Computed values

[r²SCAN on r²SCAN+rVV10 geometries] uncovered (111) face of CoSi2 with a terminal silicon–cobalt–silicon trilayer, surface Co atom (bonded to H and 7 Si; 0.5 Å below the adsorbate-free surface's top heavy atom) beside reacted SiH3(NEt2) (split into C4H12NSi (on Co and Si) and H (on Co and Si)), surface coverage 0.91 nm⁻² (remark: other products may be lower): ground-state partial charge on Co from Bader analysis = -0.94 e, Bader charge of Co with the core hole (hole charge included) = -0.67 e
[r²SCAN] extra Co atom in porous organosilicate glass (SiCOH) with two methyl groups to three Si, q = +1, ensemble mean over amorphous models, lowest-energy site in each (remark: the glass is a bond-switching model): Bader partial charge of cobalt = 0.80 e, net spin magnetization = 2 Bohr magnetons
[r²SCAN on r²SCAN+rVV10 geometries] bare Co(0001) slab, surface Co atom (bonded to 9 Co, and to F of the adsorbate; level with the adsorbate-free surface's top heavy atom; one of 6 alike) beside reacted ClF3 (split into Cl (on Co) and 3 × F (on Co)), surface coverage 1.19 nm⁻² (remark: other products may be lower): ground-state partial charge on Co from Bader analysis = 0.20 e, Bader charge of Co with the core hole (hole charge included) = 0.06 e, site-resolved Co spin moment in the electronic ground state = 1.96 Bohr magnetons, local spin moment of Co in the presence of the core hole = 0.61 Bohr magnetons, spread of the Co 2p3/2 initial-state shifts across like atoms (highest minus lowest) = 0.06 eV